DFT results

InPt6Mn in #123, sheared by +1.8% between the [110] and [001] axes | r²SCAN | magnetization M: 0.57 μB per atom
Cu2LuO4 in #88, uniaxial strain ε = +2% along [001] | r²SCAN | magnetization M: 0.14 μB per atom